{"formula": "hcp elemental cadmium", "case": "at 4 GPa", "xc": "PBE+D4", "density of states within about 0.2 eV of the Fermi level [states/eV per atom]": 0.262, "mean Fermi velocity [10⁵ m/s]": 12.18}
{"formula": "gamma-molybdenum monocarbide", "sg": "P-6m2, hexagonal", "xc": "DFT-PBEsol", "density of states within about 0.2 eV of the Fermi level [states/eV per atom]": 0.212, "mean Fermi velocity [10⁵ m/s]": 5.659, "Drude plasma energy (mean over directions) [eV]": 4.296, "Drude plasma energy (in the basal plane) [eV]": 4.458, "Drude plasma energy (along c) [eV]": 3.951, "resistivity times mean free path, ρλ (mean over directions) [10⁻¹⁶ Ω m²]": 16.08}
{"formula": "rock-salt ZrC", "sg": "Fm-3m", "case": "at 8 GPa", "xc": "PW91", "density of states within about 0.2 eV of the Fermi level [states/eV per atom]": 0.148}
{"formula": "trigonal Ta₂Nb", "sg": "P-3m1, trigonal", "case": "on the lattice of NbMo2", "xc": "DFT (LDA)", "density of states within about 0.2 eV of the Fermi level [states/eV per atom]": 1.199, "mean Fermi velocity [10⁵ m/s]": 4.324}
{"formula": "tetragonal BiInAu", "sg": "P4/nmm, tetragonal", "case": "on the lattice of AuInSb", "xc": "rSCAN", "density of states within about 0.2 eV of the Fermi level [states/eV per atom]": 0.365}
{"formula": "tetragonal NiHf₂", "sg": "I4/mcm, tetragonal", "xc": "DFT-r2SCAN", "density of states within about 0.2 eV of the Fermi level [states/eV per atom]": 0.800, "Drude plasma energy (mean over directions) [eV]": 1.990, "Drude plasma energy (in the basal plane) [eV]": 1.875, "Drude plasma energy (along c) [eV]": 2.203, "resistivity times mean free path, ρλ (mean over directions) [10⁻¹⁶ Ω m²]": 31.25, "resistivity times mean free path, ρλ (in the basal plane) [10⁻¹⁶ Ω m²]": 34.79}
{"formula": "hexagonal titanium diboride", "case": "+2.4% uniaxial strain along [1-100]", "xc": "DFT-PBE", "density of states within about 0.2 eV of the Fermi level [states/eV per atom]": 0.129, "Drude plasma energy (mean over directions) [eV]": 3.385, "resistivity times mean free path, ρλ (mean over directions) [10⁻¹⁶ Ω m²]": 24.64, "energy relative to the unstrained cell [meV/atom]": 9.104, "uniaxial stress, positive in tension [GPa]": 14.13}
{"formula": "tetragonal Ge₂SiC", "sg": "P-4m2, tetragonal", "case": "-2% uniaxial strain along [001]", "xc": "DFT-PBE", "density of states within about 0.2 eV of the Fermi level [states/eV per atom]": 0.051}
{"formula": "trigonal RhAl (rhodium aluminide)", "sg": "P3m1, trigonal", "xc": "DFT-r2SCAN", "density of states within about 0.2 eV of the Fermi level [states/eV per atom]": 0.643, "mean Fermi velocity [10⁵ m/s]": 5.126, "Drude plasma energy (mean over directions) [eV]": 6.171, "Drude plasma energy (in the basal plane) [eV]": 7.056, "Drude plasma energy (along c) [eV]": 3.827, "resistivity times mean free path, ρλ (mean over directions) [10⁻¹⁶ Ω m²]": 7.657}
{"formula": "Heusler GaNi₂Sc", "xc": "DFT-PBEsol", "density of states within about 0.2 eV of the Fermi level [states/eV per atom]": 0.596, "mean Fermi velocity [10⁵ m/s]": 4.737, "shear modulus (Hill average) [GPa]": 54.37, "Young's modulus (Hill average) [GPa]": 145.4, "elastic constant C11 [GPa]": 193.4, "elastic constant C12 [GPa]": 125.9}
{"formula": "RuAl", "sg": "Pm-3m", "case": "on the lattice of RuSi", "xc": "PW91", "density of states within about 0.2 eV of the Fermi level [states/eV per atom]": 0.748, "mean Fermi velocity [10⁵ m/s]": 5.827}
{"formula": "HfNbC2", "sg": "P4/mmm", "xc": "DFT-r2SCAN", "density of states within about 0.2 eV of the Fermi level [states/eV per atom]": 0.281, "mean Fermi velocity [10⁵ m/s]": 7.521, "shear modulus (Hill average) [GPa]": 206.8, "Young's modulus (Hill average) [GPa]": 497.2, "elastic constant C11 [GPa]": 542.6, "elastic constant C12 [GPa]": 165.6}